DFT results

Compound; Symmetry; Case; measured; Method; Remark; γ_surf [J/m²]
rock-salt ZrN; Fm-3m; (001) surface, 13.8 Å film; -; r2SCAN meta-GGA; doubtful: it includes the strain energy of another functional's geometry; 1.55
Co₂NiSi₆; I4/mmm; (101) slab, 7.4 Å film; -; DFT (PBE); -; 1.56
Ti₂PtNiSi₂; P2₁/m; (010) slab, 7.4 Å film; -; DFT (PBEsol); -; 2.67
AgFeAs; P4/nmm; (001) surface, 6.1 Å film; -; DFT (PBE); doubtful; 0.67
tetragonal SiS₂; -; (110) slab, 8.0 Å film; -; DFT (PBE); -; 0.56
Ti₃Pb; P6₃/mmc; (0001) slab, 9.5 Å film; -; r2SCAN meta-GGA; -; 1.50
Ga3PAs2; Imm2; (010) surface, 6.0 Å film; -; PET-OMat-S+D3(BJ) (machine-learned potential); -; 0.86
β-LiAl; -; (110) slab, 6.7 Å film; -; PET-OMat-S (machine-learned potential); -; 0.73
Ni₂B; I4/mcm; (101) slab, 8.0 Å film; -; DFT-LDA; doubtful: it includes the strain energy of another functional's geometry; 2.88
FePd; R-3m; (11-20) surface, 6.7 Å film; -; DFT (PBEsol); -; 2.05
ordered Sc₀.₅Ga₀.₂₅Al₀.₂₅N; P3m1; (112̄0) slab, 8.3 Å film; -; DFT (PBE); doubtful: it includes the strain energy of another functional's geometry; 1.48
ordered Mg₀.₅Zn₀.₅O; R3̄m; (112̄0) slab, 4.6 Å film; -; DFT (PBE); -; 1.87
Ag; -; (001) slab, 6.2 Å film; Ag (Fm-3m): mean surface energy 1.14 J/m² (crystal-vapour); DFT (PBE); -; 0.85
rock-salt ZnO; Fm3̄m; (110) slab, 7.7 Å film; -; DFT (PBE); -; 1.41
ordered Hg₀.₅Zn₀.₅S; P3m1; (112̄0) slab, 7.9 Å film; -; DFT (PBEsol); -; 0.25
Ta₃Ge₅Si; C2; (001) slab, 13.5 Å film; -; r2SCAN meta-GGA; doubtful: it includes the strain energy of another functional's geometry; 1.84
Pd3PtTe4; P-3m1; (10-10) surface, 10.8 Å film; -; r2SCAN meta-GGA; doubtful: it includes the strain energy of another functional's geometry; 0.42
HfCuGe; I4/mmm; (001) surface, 13.3 Å film; -; DFT (PBEsol); -; 1.97
NaCl-type AlAs; -; (001) slab, 10.5 Å film; -; MS2; doubtful: it includes the strain energy of another functional's geometry; 0.47
LaTiGe₂; Cmcm; (001) slab, 8.3 Å film; -; r2SCAN meta-GGA; doubtful: it includes the strain energy of another functional's geometry; 1.38
Ti; Fm-3m; (110) surface, 8.6 Å film; Ti (phase not stated): mean surface energy 1.7 J/m² (high temperature, printed temperature unit doubtful); PET-OMat-S (machine-learned potential); -; 1.78
hexagonal ZnTe; P6₃mc; (112̄0) slab, 4.4 Å film; ZnTe (F-43m): surface energy 0.56 J/m² ((110) face, fracture energy, fracture experiments); DFT-LDA; doubtful: it includes the strain energy of another functional's geometry; 0.40
monoclinic NaN₃; -; (100) slab, 8.9 Å film; -; MACE-MPA-0 (machine-learned potential); doubtful; 0.28
AuInTe₂; P3m1; (112̄0) slab, 4.5 Å film; -; DFT (PBEsol); -; 0.17